Relaxed structures from a DFT study of these cases:
- an O vacancy with added 2 H near the interface of SiO2 on 4H-SiC(11-20)
- an O vacancy near the interface of SiO2 on 4H-SiC(11-20)

They can include metastable forms and reference structures, such as a clean host or a free molecule. Learned potentials proposed many of the starting structures, and made any amorphous part.

A periodic cell (C80H6O56Si106, charge -2), relaxed in r2SCAN:
248
Lattice="10.6618 0 0 0 10.0772 0 0.455 0.5969 26.1351" pbc="T T T"
C 8.102 2.111 0.522
Si 2.808 0.147 0.623
C 2.819 2.07 0.582
C 6.418 9.512 0.616
Si 8.116 0.208 0.721
Si 4.569 5.181 0.719
C 4.549 7.07 0.659
C 10.053 7.218 0.75
Si 6.34 7.617 0.662
Si 1.012 2.621 0.751
Si 6.327 2.719 0.765
C 0.926 4.521 0.768
C 6.334 4.591 0.807
Si 9.918 5.348 0.784
C 1.093 9.509 0.768
Si 1.179 7.663 0.894
Si 9.014 2.72 2.137
Si 5.445 0.14 2.162
Si 0.123 0.162 2.229
C 0.112 2.045 2.246
C 5.455 2.028 2.247
Si 3.689 2.657 2.183
C 3.678 4.541 2.23
C 7.266 7.097 2.215
Si 9.043 7.762 2.24
C 3.673 9.605 2.192
C 9.011 9.649 2.229
C 9.021 4.611 2.26
Si 1.905 5.149 2.284
Si 7.243 5.214 2.304
Si 3.716 7.701 2.252
C 1.981 7.019 2.371
Si 2.794 0.152 3.749
C 2.784 2.045 3.73
C 8.124 2.074 3.711
C 6.35 9.602 3.718
Si 8.12 0.181 3.762
Si 1.002 2.665 3.789
Si 6.341 2.668 3.78
C 1.007 4.547 3.805
C 6.34 4.558 3.799
Si 4.568 5.184 3.779
Si 9.901 5.198 3.805
C 4.606 7.084 3.769
C 9.908 7.1 3.781
Si 1.029 7.704 3.826
Si 6.373 7.718 3.765
C 1.02 9.594 3.76
Si 0.122 0.149 5.312
Si 5.453 0.148 5.286
C 0.116 2.04 5.311
C 5.45 2.041 5.302
Si 3.671 2.665 5.293
Si 9.004 2.675 5.293
C 3.675 4.555 5.3
C 9.006 4.562 5.318
Si 1.901 5.183 5.337
Si 7.23 5.189 5.332
C 1.911 7.08 5.341
C 7.243 7.086 5.301
Si 3.689 7.706 5.311
Si 9.013 7.715 5.32
C 3.677 9.595 5.284
C 9.002 9.607 5.293
C 2.78 2.04 6.823
C 8.111 2.044 6.825
C 6.337 4.553 6.845
Si 4.563 5.183 6.849
C 4.571 7.079 6.832
C 9.9 7.084 6.845
Si 6.345 7.705 6.846
C 1.006 9.594 6.842
C 6.337 9.593 6.821
Si 2.784 10.223 6.84
Si 8.113 10.227 6.844
Si 1.002 2.664 6.863
Si 6.333 2.665 6.854
C 1.006 4.552 6.854
Si 9.895 5.187 6.861
Si 1.015 7.705 6.873
C 5.442 2.036 8.378
C 10.772 2.039 8.392
Si 3.663 2.662 8.384
Si 8.996 2.664 8.388
C 3.669 4.549 8.362
C 9.001 4.552 8.374
Si 1.896 5.18 8.402
Si 7.225 5.181 8.39
C 1.9 7.078 8.39
C 7.231 7.077 8.369
Si 3.677 7.7 8.382
Si 9.005 7.702 8.393
C 3.666 9.589 8.366
C 8.996 9.592 8.37
Si 5.442 10.219 8.381
Si 10.773 10.223 8.396
C 2.77 2.032 9.904
C 8.104 2.033 9.913
Si 6.324 2.658 9.94
C 1.003 4.549 9.92
C 6.334 4.545 9.898
Si 4.558 5.174 9.917
Si 9.891 5.177 9.923
C 4.566 7.071 9.89
C 9.898 7.073 9.912
Si 1.009 7.7 9.94
Si 6.341 7.696 9.922
C 0.992 9.592 9.922
C 6.325 9.585 9.905
Si 2.771 10.218 9.925
Si 8.101 10.216 9.923
Si 0.998 2.663 9.956
C 3.673 4.539 11.413
C 8.993 4.542 11.429
C 7.246 7.067 11.434
Si 3.677 7.687 11.441
C 3.648 9.578 11.444
C 8.984 9.586 11.443
C 5.427 2.022 11.461
C 10.767 2.05 11.506
Si 3.654 2.661 11.464
Si 8.989 2.657 11.47
Si 1.906 5.175 11.475
Si 7.216 5.169 11.453
C 1.899 7.074 11.454
Si 9.014 7.696 11.466
Si 5.418 10.21 11.464
Si 10.759 10.23 11.48
C 6.327 4.516 12.942
C 4.611 7.015 12.893
C 2.767 2.027 12.973
C 8.072 2.001 12.989
Si 6.304 2.646 13.031
C 1.02 4.595 13.01
Si 4.537 5.128 13.022
Si 9.906 5.185 12.956
C 9.907 7.071 12.995
Si 1.03 7.714 13.017
Si 6.346 7.678 12.984
C 0.97 9.593 13.002
C 6.28 9.576 12.979
Si 2.749 10.233 13.001
Si 8.045 10.178 12.988
Si 1.039 2.702 13.076
Si 8.98 2.677 14.437
Si 3.814 7.654 14.407
Si 3.631 2.722 14.537
C 3.634 4.544 14.469
C 9.016 4.54 14.458
Si 7.174 5.148 14.512
C 7.195 7.036 14.515
C 2.016 7.202 14.524
Si 8.939 7.619 14.534
C 3.687 9.509 14.456
C 8.938 9.488 14.459
Si 10.65 10.165 14.507
C 5.405 2.026 14.605
C 10.727 1.982 14.573
Si 1.997 5.303 14.555
Si 5.436 10.159 14.613
H 8.427 9.858 15.357
H 2.932 2.171 15.716
O 0.949 5.017 15.781
O 9.669 6.858 15.843
O 4.615 7.301 15.779
O 6.151 9.32 15.806
O 2.974 9.527 15.757
O 5.824 2.609 15.861
Si 10.008 5.254 15.877
Si 1.75 8.408 15.94
O 0.487 9.425 15.876
O 8.512 2.244 15.969
O 0.378 2.358 15.984
Si 6.245 7.582 16.103
Si 6.055 4.212 16.353
H 6.269 6.09 16.652
Si 9.733 2.747 16.928
O 9.649 4.363 17.207
O 4.701 4.496 17.326
H 7.114 4.013 17.362
O 1.667 7.676 17.381
O 7.172 7.86 17.493
O 9.72 2.034 18.358
Si 4.632 4.291 18.896
Si 1.785 7.9 18.96
Si 7.278 8.356 18.986
O 8.689 9.155 19.136
O 3.388 8.054 19.235
O 4.235 2.773 19.27
O 5.917 9.211 19.288
O 0.746 9.083 19.404
O 6.077 4.531 19.588
O 3.576 5.239 19.665
O 3.624 10.443 19.677
Si 9.364 2.214 19.914
O 1.392 6.618 19.885
Si 4.434 9.091 19.894
Si 9.97 9.396 20.09
Si 3.377 1.829 20.215
O 1.81 2.199 20.186
O 7.807 2.557 20.151
O 7.348 7.246 20.181
O 9.839 0.842 20.61
O 10.218 3.364 20.665
Si 6.931 3.788 20.722
Si 2.482 5.752 20.718
Si 1.025 3.103 21.266
O 7.85 4.944 21.358
O 9.876 8.53 21.448
O 1.738 4.53 21.458
O 4.6 8.729 21.468
Si 7.293 6.439 21.568
O 3.785 1.884 21.781
O 5.963 3.281 21.898
O 3.159 6.587 21.938
O 5.776 6.452 22.156
Si 4.485 7.4 22.368
Si 5.057 2.232 22.686
O 1.022 2.364 22.728
O 8.235 7.037 22.742
Si 9.077 8.4 22.827
O 5.91 0.908 22.996
O 8.036 9.593 23.146
Si 7.207 0.658 23.924
O 8.088 2.024 23.938
O 4.421 7.862 23.919
O 10.192 8.291 23.997
O 4.546 2.87 24.071
Si 0.869 3.145 24.133
O 10.046 3.78 24.051
O 2.238 4.024 24.338
O 7.596 4.558 24.434
Si 8.651 3.304 24.749
Si 3.642 3.657 25.127
Si 3.966 8.336 25.378
Si 10.318 8.983 25.433
O 6.484 10.463 25.381
O 4.321 5.087 25.53
Si 7.766 5.793 25.5
O 7.442 7.415 25.46
O 0.981 9.956 25.543
O 3.873 9.977 25.481
O 9.159 10.112 25.539
O 0.772 2.443 25.601
H 6.021 2.877 25.733
O 9.376 5.658 25.678
O 2.473 7.737 25.705
H 1.907 5.517 26.034

A periodic cell (C80H6O56Si106), relaxed in r2SCAN:
248
Lattice="10.6618 0 0 0 10.0772 0 0.455 0.5969 26.1351" pbc="T T T"
C 8.11 2.125 0.52
Si 2.809 0.171 0.625
C 2.821 2.091 0.588
C 6.425 9.528 0.614
Si 8.124 0.222 0.713
Si 4.576 5.199 0.721
C 4.558 7.089 0.663
C 10.056 7.232 0.736
Si 6.349 7.633 0.666
Si 1.016 2.64 0.754
Si 6.334 2.733 0.765
C 0.934 4.538 0.774
C 6.34 4.606 0.814
Si 9.925 5.362 0.782
C 1.094 9.525 0.762
Si 1.185 7.678 0.883
Si 9.019 2.736 2.134
Si 0.126 0.177 2.224
Si 5.449 0.156 2.16
C 0.117 2.06 2.25
Si 3.695 2.676 2.183
C 3.685 4.559 2.238
C 7.272 7.113 2.224
Si 9.048 7.777 2.232
C 3.676 9.623 2.197
C 9.015 9.663 2.228
C 5.461 2.044 2.252
C 9.027 4.627 2.264
Si 1.911 5.166 2.285
Si 7.249 5.229 2.309
Si 3.72 7.718 2.252
C 1.983 7.037 2.369
Si 2.798 0.169 3.747
C 2.79 2.061 3.734
C 8.129 2.09 3.715
C 6.354 9.617 3.724
Si 8.124 0.196 3.757
Si 1.008 2.681 3.786
Si 6.346 2.683 3.78
C 1.013 4.562 3.813
C 6.345 4.573 3.812
Si 4.574 5.201 3.783
Si 9.906 5.214 3.805
C 4.609 7.101 3.777
C 9.912 7.116 3.783
Si 1.033 7.72 3.822
Si 6.376 7.733 3.767
C 1.024 9.61 3.763
Si 0.126 0.165 5.307
Si 5.457 0.164 5.284
C 0.12 2.055 5.317
C 5.456 2.057 5.311
Si 3.677 2.68 5.288
Si 9.008 2.69 5.288
C 3.68 4.57 5.316
C 9.011 4.577 5.328
Si 1.905 5.199 5.337
Si 7.234 5.205 5.338
C 1.915 7.095 5.347
C 7.246 7.101 5.314
Si 3.693 7.72 5.31
Si 9.017 7.731 5.317
C 3.682 9.609 5.291
C 9.006 9.622 5.299
Si 2.788 0.159 6.835
Si 8.116 0.165 6.839
C 2.784 2.054 6.824
C 8.114 2.059 6.831
C 4.574 7.093 6.845
Si 6.348 7.72 6.848
C 1.009 9.608 6.849
C 6.34 9.608 6.833
Si 1.006 2.678 6.857
Si 6.338 2.679 6.854
C 1.011 4.567 6.868
C 6.342 4.568 6.868
Si 4.567 5.198 6.858
Si 9.898 5.202 6.861
C 9.902 7.099 6.855
Si 1.018 7.72 6.869
C 5.444 2.051 8.392
C 10.772 2.053 8.397
Si 3.666 2.674 8.365
Si 8.996 2.678 8.381
C 3.674 4.563 8.393
C 9.005 4.566 8.39
Si 1.899 5.194 8.403
Si 7.229 5.196 8.403
C 1.903 7.091 8.401
C 7.234 7.092 8.389
Si 3.68 7.711 8.381
Si 9.009 7.718 8.391
C 3.67 9.599 8.376
C 8.998 9.607 8.381
Si 5.446 10.233 8.38
Si 10.775 10.237 8.389
C 2.768 2.041 9.884
C 8.098 2.049 9.918
Si 0.993 2.673 9.943
Si 6.325 2.671 9.941
C 1.008 4.56 9.94
C 6.338 4.56 9.943
Si 4.565 5.187 9.938
Si 9.892 5.193 9.924
C 4.572 7.079 9.908
C 9.9 7.089 9.926
Si 1.012 7.714 9.935
Si 6.345 7.712 9.926
C 0.993 9.606 9.932
C 6.326 9.601 9.925
Si 2.774 10.224 9.914
Si 8.103 10.231 9.919
Si 3.649 2.663 11.407
Si 3.682 7.685 11.439
C 5.424 2.046 11.488
C 10.741 2.06 11.501
Si 8.973 2.673 11.458
C 3.676 4.543 11.478
C 8.999 4.561 11.451
Si 1.907 5.189 11.475
Si 7.223 5.19 11.484
C 1.904 7.083 11.464
C 7.251 7.088 11.462
Si 9.023 7.717 11.467
C 3.659 9.575 11.454
C 8.981 9.603 11.458
Si 5.422 10.23 11.467
Si 10.756 10.238 11.475
C 2.693 1.995 12.846
C 4.618 7.006 12.92
C 8.057 2.026 12.993
Si 0.983 2.701 13.048
C 6.344 4.547 13.046
C 1.036 4.598 13.026
Si 9.919 5.209 12.957
C 9.921 7.092 13.011
Si 1.043 7.721 13.014
Si 6.353 7.707 12.983
C 0.97 9.595 13.012
C 6.277 9.61 13.011
Si 2.738 10.197 12.979
Si 8.056 10.205 12.994
Si 6.304 2.674 13.057
Si 4.564 5.126 13.055
Si 3.521 2.529 14.345
Si 8.956 2.707 14.434
Si 3.834 7.657 14.418
C 9.041 4.58 14.461
Si 7.272 5.23 14.544
C 7.219 7.111 14.543
C 2.045 7.181 14.533
Si 8.983 7.667 14.542
C 3.696 9.505 14.486
C 8.956 9.526 14.474
Si 10.669 10.185 14.519
C 10.698 2.005 14.587
C 5.323 2.054 14.59
C 3.606 4.448 14.599
Si 1.918 5.298 14.572
Si 5.421 10.218 14.609
H 8.467 9.909 15.378
H 2.82 1.917 15.486
H 6.707 4.781 15.822
O 0.923 5.034 15.829
O 4.742 7.241 15.754
O 3.027 9.455 15.807
O 5.41 2.778 15.879
Si 9.98 5.284 15.913
O 9.671 6.895 15.865
O 0.528 9.432 15.875
O 6.17 9.454 15.865
O 8.413 2.315 15.95
O 0.303 2.404 15.998
Si 6.272 7.807 16.002
Si 1.756 8.378 15.961
Si 4.265 3.952 16.291
Si 9.639 2.779 16.939
H 3.076 3.397 16.954
O 9.553 4.399 17.216
O 6.965 7.456 17.437
O 1.678 7.582 17.354
O 4.889 4.873 17.471
O 9.608 2.043 18.341
Si 1.779 7.845 18.941
Si 7.239 8.096 18.922
Si 4.793 4.463 19.037
O 8.659 8.893 18.961
O 3.328 8.216 19.186
O 5.941 9.022 19.169
O 4.126 3.02 19.28
O 0.665 8.95 19.332
O 6.313 4.407 19.531
O 3.984 0.52 19.564
O 1.506 6.525 19.844
Si 4.485 9.113 19.849
Si 9.386 2.13 19.935
O 3.918 5.515 19.875
Si 9.88 9.232 19.995
Si 3.459 1.876 20.184
O 1.851 2.025 20.175
O 7.331 7.059 20.154
O 7.862 2.46 20.321
O 9.782 0.683 20.482
O 10.308 3.248 20.644
Si 7.016 3.73 20.815
Si 2.596 5.766 20.777
Si 1.124 3.01 21.239
O 1.925 4.411 21.32
O 9.77 8.416 21.378
O 4.612 8.72 21.413
O 7.885 4.901 21.483
Si 7.27 6.384 21.625
O 3.804 1.895 21.759
O 5.917 3.316 21.896
O 3.093 6.65 22.042
O 5.733 6.434 22.151
Si 4.476 7.43 22.384
Si 5.051 2.239 22.704
O 1.077 2.358 22.733
O 8.165 7.058 22.784
Si 9.048 8.401 22.817
O 5.918 0.923 22.989
O 8.047 9.627 23.112
Si 7.216 0.673 23.922
O 8.084 2.046 23.933
O 4.466 7.935 23.915
O 10.054 3.773 24.023
O 10.194 8.323 23.959
O 4.531 2.871 24.08
Si 0.882 3.153 24.131
O 2.239 4.051 24.334
O 7.602 4.572 24.439
Si 8.661 3.32 24.745
Si 3.639 3.679 25.133
Si 3.982 8.37 25.383
Si 10.321 8.998 25.411
O 6.492 10.467 25.375
O 4.327 5.106 25.532
Si 7.776 5.805 25.507
O 7.461 7.429 25.473
O 0.984 9.971 25.535
O 3.884 10.008 25.488
O 9.161 10.125 25.527
O 0.779 2.463 25.603
H 6.023 2.887 25.737
O 9.387 5.654 25.677
O 2.491 7.759 25.698
H 1.914 5.536 26.039

A periodic cell (C80H6O56Si106), relaxed in r2SCAN:
248
Lattice="10.6618 0 0 0 10.0772 0 0.455 0.5969 26.1351" pbc="T T T"
C 8.11 2.125 0.519
Si 2.809 0.171 0.624
C 2.82 2.092 0.587
C 6.425 9.528 0.612
Si 8.124 0.222 0.712
Si 4.576 5.199 0.719
C 4.557 7.089 0.661
C 10.056 7.233 0.736
Si 6.349 7.633 0.665
Si 1.016 2.64 0.753
Si 6.334 2.734 0.763
C 0.933 4.538 0.773
C 6.34 4.606 0.813
Si 9.925 5.362 0.781
C 1.094 9.525 0.761
Si 1.184 7.679 0.883
Si 9.019 2.736 2.133
Si 0.126 0.177 2.224
Si 5.449 0.157 2.158
C 0.116 2.061 2.249
Si 3.695 2.676 2.183
C 3.684 4.559 2.237
C 7.271 7.113 2.223
Si 9.048 7.777 2.231
C 3.676 9.623 2.196
C 9.015 9.663 2.227
C 5.461 2.045 2.251
C 9.027 4.627 2.264
Si 1.911 5.167 2.284
Si 7.248 5.229 2.308
Si 3.72 7.719 2.251
C 1.983 7.037 2.368
Si 2.798 0.169 3.747
C 2.79 2.061 3.734
C 8.129 2.09 3.715
C 6.354 9.618 3.723
Si 8.124 0.196 3.756
Si 1.008 2.681 3.786
Si 6.346 2.683 3.779
C 1.012 4.563 3.813
C 6.345 4.574 3.811
Si 4.574 5.201 3.782
Si 9.906 5.214 3.804
C 4.609 7.101 3.776
C 9.912 7.116 3.782
Si 1.033 7.72 3.821
Si 6.376 7.734 3.766
C 1.024 9.611 3.763
Si 0.126 0.165 5.306
Si 5.457 0.164 5.284
C 0.12 2.056 5.316
C 5.456 2.057 5.311
Si 3.677 2.68 5.287
Si 9.008 2.691 5.288
C 3.68 4.571 5.316
C 9.011 4.577 5.327
Si 1.905 5.199 5.337
Si 7.234 5.205 5.337
C 1.914 7.095 5.347
C 7.246 7.102 5.313
Si 3.693 7.721 5.31
Si 9.017 7.731 5.317
C 3.682 9.609 5.291
C 9.006 9.622 5.298
Si 2.788 0.16 6.835
Si 8.117 0.165 6.839
C 2.784 2.054 6.824
C 8.115 2.059 6.831
C 4.574 7.093 6.845
Si 6.348 7.72 6.848
C 1.009 9.608 6.849
C 6.34 9.608 6.833
Si 1.006 2.679 6.857
Si 6.338 2.679 6.854
C 1.011 4.567 6.868
C 6.342 4.569 6.868
Si 4.567 5.198 6.858
Si 9.898 5.202 6.861
C 9.902 7.099 6.855
Si 1.018 7.72 6.869
C 5.444 2.051 8.392
C 10.772 2.054 8.398
Si 3.666 2.674 8.366
Si 8.997 2.679 8.382
C 3.674 4.563 8.394
C 9.005 4.567 8.39
Si 1.899 5.195 8.404
Si 7.229 5.197 8.404
C 1.903 7.091 8.401
C 7.234 7.092 8.389
Si 3.68 7.711 8.381
Si 9.009 7.718 8.391
C 3.67 9.599 8.376
C 8.998 9.607 8.381
Si 5.446 10.234 8.38
Si 10.775 10.237 8.389
C 2.769 2.041 9.884
C 8.099 2.049 9.918
Si 0.993 2.673 9.944
Si 6.325 2.671 9.942
C 1.008 4.561 9.94
C 6.338 4.56 9.944
Si 4.565 5.187 9.938
Si 9.892 5.194 9.924
C 4.572 7.08 9.908
C 9.9 7.089 9.927
Si 1.012 7.714 9.935
Si 6.345 7.712 9.926
C 0.994 9.606 9.933
C 6.326 9.601 9.925
Si 2.774 10.224 9.915
Si 8.103 10.231 9.92
Si 3.649 2.663 11.408
Si 3.682 7.685 11.44
C 5.424 2.046 11.488
C 10.742 2.06 11.502
Si 8.973 2.673 11.459
C 3.676 4.543 11.479
C 8.999 4.561 11.452
Si 1.907 5.189 11.476
Si 7.223 5.19 11.484
C 1.904 7.083 11.464
C 7.251 7.088 11.462
Si 9.023 7.717 11.468
C 3.659 9.575 11.455
C 8.981 9.603 11.459
Si 5.422 10.23 11.468
Si 10.756 10.238 11.475
C 2.693 1.995 12.847
C 4.618 7.006 12.921
C 8.057 2.026 12.994
Si 0.983 2.701 13.049
C 6.344 4.547 13.047
C 1.036 4.598 13.027
Si 9.919 5.209 12.958
C 9.921 7.092 13.012
Si 1.043 7.721 13.015
Si 6.353 7.707 12.984
C 0.97 9.595 13.013
C 6.277 9.609 13.012
Si 2.738 10.197 12.98
Si 8.057 10.205 12.995
Si 6.304 2.674 13.057
Si 4.564 5.126 13.056
Si 3.521 2.529 14.346
Si 8.956 2.707 14.435
Si 3.834 7.657 14.42
C 9.041 4.58 14.462
Si 7.273 5.23 14.545
C 7.219 7.111 14.544
C 2.045 7.181 14.534
Si 8.983 7.667 14.543
C 3.696 9.505 14.487
C 8.956 9.526 14.476
Si 10.669 10.185 14.521
C 10.697 2.004 14.588
C 5.323 2.054 14.591
C 3.606 4.448 14.6
Si 1.918 5.297 14.573
Si 5.421 10.218 14.61
H 8.467 9.909 15.379
H 2.821 1.917 15.488
H 6.707 4.782 15.823
O 0.922 5.033 15.83
O 4.742 7.241 15.755
O 3.027 9.455 15.808
O 5.41 2.778 15.88
Si 9.98 5.284 15.915
O 9.671 6.895 15.866
O 0.527 9.431 15.876
O 6.17 9.454 15.866
O 8.411 2.316 15.951
O 0.301 2.403 16.001
Si 6.272 7.807 16.002
Si 1.756 8.378 15.962
Si 4.266 3.952 16.291
Si 9.636 2.779 16.94
H 3.076 3.398 16.955
O 9.552 4.399 17.217
O 6.966 7.456 17.437
O 1.678 7.581 17.354
O 4.892 4.872 17.472
O 9.602 2.042 18.342
Si 1.78 7.845 18.941
Si 7.24 8.095 18.922
Si 4.794 4.463 19.038
O 8.66 8.892 18.961
O 3.328 8.218 19.185
O 5.942 9.021 19.17
O 4.126 3.021 19.284
O 0.665 8.95 19.331
O 6.314 4.405 19.533
O 3.987 0.521 19.562
O 1.507 6.526 19.845
Si 4.486 9.113 19.849
Si 9.384 2.129 19.937
O 3.92 5.518 19.875
Si 9.881 9.231 19.995
Si 3.459 1.875 20.184
O 1.851 2.022 20.175
O 7.332 7.057 20.154
O 7.861 2.458 20.326
O 9.782 0.682 20.483
O 10.309 3.247 20.642
Si 7.015 3.729 20.818
Si 2.597 5.765 20.777
Si 1.124 3.009 21.237
O 1.927 4.409 21.318
O 9.771 8.415 21.377
O 4.611 8.72 21.412
O 7.884 4.9 21.485
Si 7.27 6.384 21.626
O 3.804 1.892 21.76
O 5.914 3.317 21.898
O 3.093 6.649 22.043
O 5.734 6.434 22.15
Si 4.476 7.43 22.384
Si 5.05 2.238 22.704
O 1.077 2.358 22.732
O 8.165 7.058 22.784
Si 9.049 8.4 22.816
O 5.919 0.922 22.987
O 8.05 9.628 23.11
Si 7.217 0.673 23.921
O 8.085 2.046 23.931
O 4.466 7.936 23.915
O 10.054 3.774 24.022
O 10.194 8.323 23.958
O 4.529 2.868 24.081
Si 0.881 3.154 24.129
O 2.239 4.051 24.332
O 7.601 4.573 24.438
Si 8.661 3.32 24.744
Si 3.639 3.679 25.133
Si 3.982 8.37 25.382
Si 10.321 8.998 25.41
O 6.493 10.467 25.373
O 4.328 5.105 25.53
Si 7.776 5.805 25.506
O 7.46 7.429 25.472
O 0.984 9.972 25.535
O 3.885 10.008 25.487
O 9.161 10.125 25.526
O 0.778 2.464 25.602
H 6.023 2.888 25.736
O 9.387 5.654 25.675
O 2.49 7.759 25.697
H 1.914 5.535 26.038

A periodic cell (C80H6O56Si106, charge +1, net moment 1 μB), relaxed in r2SCAN:
248
Lattice="10.6618 0 0 0 10.0772 0 0.455 0.5969 26.1351" pbc="T T T"
C 8.111 2.118 0.513
Si 2.81 0.158 0.61
C 2.833 2.08 0.58
Si 6.349 7.629 0.648
C 6.425 9.525 0.603
Si 8.127 0.216 0.699
Si 4.578 5.192 0.708
C 4.558 7.082 0.651
C 10.054 7.225 0.73
C 1.09 9.517 0.743
Si 1.029 2.64 0.767
Si 6.338 2.729 0.759
C 0.942 4.535 0.767
C 6.343 4.601 0.803
Si 9.928 5.357 0.77
Si 1.177 7.674 0.88
Si 9.031 2.737 2.125
Si 0.135 0.179 2.213
Si 5.457 0.157 2.151
Si 3.708 2.675 2.177
C 3.694 4.559 2.232
C 7.277 7.116 2.21
Si 3.727 7.72 2.241
Si 9.054 7.779 2.221
C 3.683 9.623 2.187
C 9.023 9.666 2.217
C 5.472 2.045 2.251
C 0.13 2.063 2.26
C 9.037 4.628 2.257
Si 1.921 5.17 2.276
Si 7.258 5.232 2.293
C 1.991 7.041 2.364
Si 2.812 0.176 3.739
Si 8.139 0.205 3.747
C 2.807 2.068 3.737
C 8.146 2.098 3.713
C 6.368 9.625 3.717
Si 1.025 2.69 3.787
Si 6.364 2.692 3.772
C 1.029 4.571 3.81
C 6.361 4.582 3.802
Si 4.59 5.208 3.77
Si 9.922 5.223 3.792
C 4.622 7.108 3.768
C 9.925 7.125 3.774
Si 1.046 7.729 3.813
Si 6.39 7.742 3.752
C 1.039 9.618 3.756
Si 0.147 0.18 5.299
Si 5.478 0.178 5.275
C 0.144 2.071 5.324
C 5.479 2.071 5.31
Si 3.7 2.694 5.285
Si 9.032 2.705 5.28
C 3.702 4.585 5.312
C 9.034 4.592 5.322
Si 1.928 5.215 5.327
Si 7.257 5.22 5.32
C 1.936 7.111 5.342
C 7.266 7.116 5.303
Si 3.713 7.735 5.299
Si 9.037 7.746 5.304
C 3.703 9.624 5.288
C 9.027 9.637 5.293
Si 2.815 0.181 6.829
Si 8.144 0.186 6.83
C 2.814 2.076 6.835
C 8.144 2.08 6.832
Si 6.367 2.7 6.842
Si 4.596 5.219 6.843
Si 9.928 5.224 6.847
C 4.601 7.114 6.839
C 9.93 7.12 6.847
Si 6.375 7.741 6.833
C 1.037 9.63 6.847
C 6.368 9.629 6.828
Si 1.036 2.7 6.855
C 1.041 4.588 6.866
C 6.371 4.589 6.856
Si 1.045 7.741 6.859
C 0.148 2.082 8.407
C 5.479 2.078 8.389
Si 3.701 2.701 8.371
Si 9.034 2.706 8.372
C 3.71 4.589 8.39
C 9.043 4.594 8.384
Si 1.936 5.223 8.393
Si 7.267 5.224 8.377
C 1.937 7.119 8.397
C 7.268 7.12 8.378
Si 3.713 7.74 8.368
Si 9.043 7.746 8.377
C 3.703 9.629 8.379
C 9.033 9.634 8.378
Si 0.148 10.265 8.383
Si 5.479 10.26 8.369
C 2.809 2.076 9.916
C 8.145 2.082 9.921
Si 1.037 2.709 9.945
Si 6.369 2.705 9.92
C 1.054 4.596 9.942
C 6.385 4.593 9.92
Si 4.61 5.222 9.916
Si 9.94 5.228 9.906
C 4.61 7.116 9.903
C 9.94 7.123 9.919
Si 1.05 7.748 9.924
Si 6.385 7.746 9.909
C 1.033 9.64 9.934
C 6.366 9.634 9.921
Si 2.811 10.26 9.915
Si 8.145 10.264 9.91
Si 3.693 2.702 11.438
Si 9.033 2.712 11.447
C 9.062 4.598 11.447
Si 7.286 5.231 11.438
Si 3.722 7.734 11.424
C 5.464 2.079 11.473
C 10.806 2.101 11.524
C 3.725 4.582 11.468
Si 1.96 5.231 11.467
C 1.948 7.125 11.464
C 7.299 7.126 11.451
Si 9.071 7.756 11.453
C 3.697 9.625 11.467
C 9.029 9.643 11.457
Si 5.463 10.264 11.453
Si 10.806 10.278 11.473
Si 9.996 5.257 12.942
C 4.666 7.061 12.909
C 2.783 2.065 12.961
C 8.102 2.066 12.987
Si 6.358 2.713 12.99
C 1.125 4.644 13.048
C 6.397 4.583 12.981
Si 4.631 5.191 12.995
C 9.971 7.136 13.005
Si 6.402 7.748 12.965
Si 1.09 7.771 13.008
C 1.022 9.646 13.019
C 6.326 9.65 13.005
Si 8.108 10.241 12.985
Si 2.791 10.254 13.003
Si 1.045 2.747 13.076
Si 9.003 2.761 14.41
C 9.121 4.621 14.447
Si 7.362 5.274 14.438
Si 3.868 7.71 14.398
Si 3.599 2.645 14.48
C 7.26 7.146 14.543
C 2.089 7.239 14.539
Si 9.033 7.706 14.534
C 3.745 9.557 14.506
C 8.999 9.565 14.475
Si 10.713 10.223 14.52
C 10.718 2.042 14.601
C 5.416 2.095 14.568
C 3.757 4.55 14.616
Si 1.997 5.366 14.597
Si 5.479 10.237 14.594
H 8.513 9.939 15.383
H 2.95 2.148 15.713
O 4.76 7.27 15.747
O 5.743 2.887 15.832
O 0.99 5.062 15.838
O 3.081 9.501 15.829
O 8.383 2.422 15.949
Si 10.046 5.331 15.91
O 9.724 6.936 15.856
O 0.578 9.489 15.879
O 6.219 9.491 15.863
O 0.292 2.437 16.018
Si 6.297 7.843 15.998
Si 1.798 8.428 15.981
H 6.716 2.801 16.059
Si 4.852 4.518 16.12
H 6.063 5.26 16.446
Si 9.654 2.84 16.96
O 9.581 4.459 17.211
O 1.663 7.602 17.349
O 4.019 4.363 17.479
O 6.895 7.468 17.456
O 9.602 2.08 18.338
Si 7.101 8.131 18.948
Si 4.411 4.116 19.041
Si 1.708 7.746 18.961
O 8.56 8.849 18.977
O 5.784 9.077 19.129
O 3.309 7.898 19.227
O 4.061 2.592 19.34
O 6.002 4.284 19.285
O 0.601 8.878 19.343
O 3.483 10.281 19.714
O 1.339 6.431 19.837
Si 9.238 2.086 19.919
Si 4.346 8.951 19.876
O 3.593 5.108 19.975
Si 9.804 9.172 19.999
O 7.677 2.427 20.098
O 7.1 7.094 20.171
Si 3.224 1.643 20.321
O 1.672 2.061 20.269
O 9.643 0.632 20.436
Si 6.783 3.674 20.592
O 10.073 3.166 20.765
Si 2.356 5.659 20.852
O 7.667 4.841 21.252
Si 0.897 2.974 21.358
O 9.7 8.367 21.382
O 4.608 8.578 21.419
O 1.559 4.436 21.517
Si 7.123 6.318 21.597
O 5.714 3.224 21.691
O 3.669 1.696 21.866
O 2.975 6.592 22.024
O 5.613 6.282 22.188
Si 4.382 7.315 22.403
Si 4.978 2.181 22.669
O 8.083 6.965 22.723
O 0.967 2.247 22.81
Si 8.968 8.319 22.82
O 5.921 0.925 22.963
O 7.983 9.556 23.123
Si 7.204 0.657 23.914
O 8.094 2.02 23.914
O 4.4 7.866 23.912
O 4.556 2.898 24.038
O 10.12 8.255 23.961
O 10.05 3.777 24.052
Si 0.856 3.112 24.176
O 2.233 3.986 24.328
O 7.598 4.559 24.422
Si 8.65 3.3 24.738
Si 3.648 3.659 25.12
Si 3.964 8.346 25.379
Si 10.306 8.974 25.393
O 6.481 10.476 25.37
O 4.32 5.093 25.524
Si 7.773 5.794 25.493
O 7.453 7.419 25.451
O 0.974 9.951 25.514
O 3.879 9.987 25.471
O 9.154 10.111 25.512
O 0.757 2.445 25.65
H 6.022 2.882 25.733
O 9.382 5.654 25.671
O 2.477 7.739 25.701
H 1.925 5.527 26.031
